Simulation summary

the aqueous cleavage of the Si-H bond of Si(OSiH3)2(SiH3)-H (a cluster model of silicon's native oxide) by water (helped by H3PO4), 3 further explicit waters, etchant at 1 mol/L, associative path by B3LYP-D4/C-PCM (remark: this method missed its lab check) → free-energy increase ΔG at 25 °C between the two states identified by ωB97M-V as setting the barrier 110.4 kJ mol⁻¹
amorphous ternary oxide containing gallium and zinc in a mole ratio of 1 to 2, Ga atom (bonded to 4 O at 1.83 to 1.88 Å), quenched, defect-free, sample ID 3 by HSE06 on r2SCAN geometries (remark: such values missed their lab check; a learned potential made the glass) → quadrupole interaction constant C_Q of the ⁷¹Ga nucleus 17.5 MHz
Ga1 In1 O4 Zn1 (R3m), Sr_Ga, modeled as ordered, net charge -1 per defect, ignoring phonon scattering by free carriers, mean over all directions by PBEsol (partly with r2SCAN force constants) + T-matrix and Boltzmann transport (remark: the same calculation in r2SCAN missed its lab check on dopants that give free carriers; the defect's scattering is probably a little low; the real, disordered material conducts heat much less well) → defect density required to reduce the lattice thermal conductivity by 10% at 300 K 2.4e+19 cm⁻³, defect density required to reduce the lattice thermal conductivity by 50% at 300 K 6.8e+20 cm⁻³
Si–O bond cleavage in the titanium silicate cluster model SiF₃–OTi(OH)₃ by F⁻ in aqueous solution, with 3 extra explicit water molecules and 1 M etchant, via an associative route other than the lowest route identified by PBE0-D3(BJ)/SMD//B3LYP-D4 (remark: this method missed its lab check; the metal has fewer neighbors than in many solids, so may react far more easily than its film; the metal may hold too few waters; forms with a further bridge, which can be much lower, were left out) → largest free energy barrier at 25 °C measured from the reactants or any preceding minimum 58.4 kJ mol⁻¹
Ni2Al3 (P-3m1), Mn migration by the vacancy mechanism, on Ni's site, paired with a vacancy of Ni by optB86b-vdW on r2SCAN geometries (remark: the same calculation in r2SCAN missed its lab check; the whole cell distorts, so it may depend on the cell's size) → diffusion activation energy at constant vacancy concentration 2.22 eV
Ru (P6₃/mmc), substitutional-interstitial Cu-N pair (Cu on the Ru site), 96-site cell, d_pair = 2.02 Å, 2 host neighbors in common, CN(N–Ru) = 5 by PBEsol on rescaled r2SCAN geometries (remark: not checked against measurements) → binding energy Eb (positive values indicate an attractive interaction) 0.297 eV
the product complex of the gas-phase abstraction Rh(MeCp)(chd) + F → Rh(cyclo[CH2CHCHCHCHCH])(MeCp) + HF, doublet; chd: 1,3-cyclohexadiene by ωB97X-D3(BJ) → ΔS(298 K, 1 bar) relative to separated reactants -103.8 J/(mol K), Hirshfeld charge of the first reactant fragment 0.23 e, spin density summed over the first reactant's atoms 1.00
ordered Hf₀.₅Zr₀.₅O₂ (Pc), La_Zr–V_O, polar orthorhombic phase, Hf and Zr in alternate (001) planes, charge 0, spin 1/2, on the O site with 1 Hf and 2 Zr at a mean 2.11 Å, about C1 symmetry, nucleus: O with 2 Hf at 2.05 to 2.13 Å and 1 Zr at 2.17 Å, 2.13 Å from the atom with the most spin by r2SCAN on HSE06 geometries → ¹⁷O quadrupole coupling constant 2.19 MHz, Voronoi spin population of the atom 0.033 electrons
amorphous ternary oxide containing indium and zinc in a mole ratio of 2 to 1, H atom (neighbours Zn at 1.64 Å (which has 4 O); nearest O at 2.69 and 2.83 Å) at interstitial H (charge -1; as H on metal; nearest metals Zn at 1.6 Å, Zn at 2.4 Å, In at 2.7 Å, In at 3.3 Å and In at 3.4 Å) by LAK on r2SCAN geometries (remark: such values missed their lab check, which had only other elements; a learned potential made the glass; usually not the lowest form at this charge) → ²H quadrupole coupling C_Q (eQV_zz/h) 0.055 MHz, asymmetry ηQ of the quadrupole coupling tensor 0.15
atomic N adsorbed on chlorinated α-Al2O3(0001), with 5.1 terminal Cl and 5.1 bridging OH per nm², coverage 0.73 per nm², reacted: NHCl (with HCl from the surface, on Al) by HSE06-D3//r2SCAN+rVV10 (remark: not checked against measurements; other products may be lower) → energy of reactive adsorption from the gas phase, negative for exothermic adsorption -1.89 eV
reaction of adsorbed NH₃ with adsorbed O to give adsorbed NH₂ and adsorbed OH on Rh(111) pre-covered with 9.9 O atoms per nm², supercell area of 1.01 nm² by optB88-vdW//rev-vdW-DF2 (remark: the same calculation in rev-vdW-DF2 missed its lab check on clean surfaces' barriers; the layer rearranges into a higher form than its reference, and a lower one may exist; the search may have missed a lower arrangement of the layer) → ΔE‡ from the separately adsorbed reactants 1.50 eV
Se1 Zn1, Be_Zn by DD-RSH-CAM → nearest-neighbour Be–Se distance, charge state 0 2.27 angstrom, distance of the Be atom from the lattice site, charge 0 0.02 angstrom
bixbyite Sc₂O₃, Se_O by r²SCAN → nearest-neighbour Se–O distance, charge state +6 1.72 angstrom, distance of the Se atom from the lattice site, charge +6 2.16 angstrom, nearest-neighbour Se–O distance, charge state +4 1.78 angstrom, distance of the Se atom from the lattice site, charge +4 1.76 angstrom, nearest-neighbour Se–O distance, charge state +2 1.85 angstrom, distance of the Se atom from the lattice site, charge +2 0.76 angstrom
non-crystalline In–Ga–Zn oxide with [In]:[Ga]:[Zn] = 5:1:3, O atom (neighbours Zn at 1.92 Å (which has 5 O), In at 2.12 Å (5 O), Zn at 2.13 Å (4 O), In at 2.17 Å (6 O); 2.51 Å from the defect) at interstitial H (charge -1; as H on metal; nearest metals Zn at 1.7 Å, In at 1.9 Å, In at 2.7 Å, In at 3.3 Å and Ga at 3.3 Å) by HSE06 on r2SCAN geometries (remark: such values missed their lab check; a learned potential made the glass; usually not the lowest form at this charge) → electric quadrupole coupling constant C_Q of the O-17 nucleus 2.90 MHz, asymmetry ηQ of the quadrupole coupling tensor 0.28
reaction Si(CH3)(N(CH3)2)* → N(CH3)2* + SiCH3* on W(110) by optB88-vdW//rev-vdW-DF2 (remark: not checked against measurements) → reaction energy relative to isolated adsorbed species, without coadsorbate interactions -0.49 eV
CF₄ on an isolated monolayer of WS₂, intact molecule, surface coverage 0.72 nm^-2 by HSE06-D3//r2SCAN+rVV10 (remark: not checked against measurements) → adsorption energy E_ads (negative = exothermic) -0.18 eV